Computed values

trigonal Fe₂Ga₃ (0001) surface (P-3m1), 14.6 Å thick film | HSE06 (remark: doubtful: it includes the strain energy of another functional's geometry) | E_surf 1.6 J/m^2
monoclinic Fe₂Pt₂Ni₃ (C2/m) | BEEF-vdW | near-Fermi-level density of states (DOS, window half-width ≈ 0.2 eV) 0.916 states/eV per atom | spin polarization near the Fermi level -65.46 % | maximum spin magnetic moment on a single atom 2.809 μ_B
hexagonal CaPt₄Al₆ (P-6m2) | r²SCAN | lattice parameter a 7.279 Å | c 4.010 Å
MgTiZn2 (Fm-3m), (110) surface, 11.1 Å film | PBEsol | E_surf 1.4 J/m^2
Zn₂SiO₄ phase II, Pt substitutional on Si, on 1 of 4 sublattice sites | GW (G0W0 from r²SCAN) | theoretical largest eigenvalue gap in the neighborhood of the Fermi level 2.658 eV | theoretical HOMO-LUMO gap 2.658 eV; vs lab value: undoped Zn2SiO4 (willemite, R-3): band gap = 5.4 eV
tetragonal Ta₃W₂Ru (P4/mmm) | PBEsol | softest optical mode frequency at q = 0 (negative if unstable) 80.81 1/cm
monoclinic FeNi₃B₂ (C2), Zn substitutional on Ni (next to 4 B, 4 Fe and 7 Ni), x_Zn = 8.33% | PBEsol | lattice parameter a 6.506 Å | cell length b 4.963 Å | c 6.534 Å | doped-site bond distance d_avg, averaged over the 15 nearest neighbours 2.490 Å | ΔV_atom/V_atom 1.308 %
orthorhombic SrCuO₂ (Cmcm), Si substitutional on Cu, on 1 of 8 sublattice sites | PBEsol | near-Fermi-level density of states (DOS, window half-width ≈ 0.4 eV) 0.181 states/eV per atom
TiNb2 (I4/mmm), (101) surface, 12.4 Å film | optB88-vdW (remark: doubtful: it includes the strain energy of another functional's geometry) | E_surf 2.2 J/m^2
orthorhombic Sc₂MnTeO₈ (Cmmm), neutral Mn-on-Sc antisite defect, supercell size: 24 atoms | DD-PBE0 | theoretical largest eigenvalue gap in the neighborhood of the Fermi level 1.330 eV | theoretical HOMO-LUMO gap 1.330 eV | cell spin magnetic moment 10 μ_B | maximum spin magnetic moment on a single atom 3.355 μ_B
perovskite YGaO3 (Pnma), Sr substituting for Y, 1 in 8 | r²SCAN | ΔE_sub 4.7 eV
monoclinic Ge₃As₂P (C2/m), two-dimensional (2D) nanosheet, 1 ML | r²SCAN+D3(BJ) | hole effective mass m_h* harmonically averaged over directions 1.327 m_e
orthorhombic Mg₅PdZn₂ (Fmmm), Au substitutional on Pd, on 1 of 8 sublattice sites | PBEsol | near-Fermi-level density of states (DOS, window half-width ≈ 0.4 eV) 0.322 states/eV per atom
BaAgSi (P213), (001) surface, 10.2 Å film | r²SCAN | E_vac − E_F 3.3 eV
rutile VO₂ (100) surface (P4₂/mnm), 4.5 Å thick film | PBEsol | net magnetization 0.3 μB/atom
tetragonal TiAuAl (110) surface (I4mm), 8.3 Å thick film | r²SCAN | E_surf 1.5 J/m^2